Calculated properties

We ran HSE06 on Ga2BN2Sb [P3m1, trigonal] (remark: doubtful: it includes the strain energy of another functional's geometry) and found that its formation enthalpy is -0.03 eV per atom.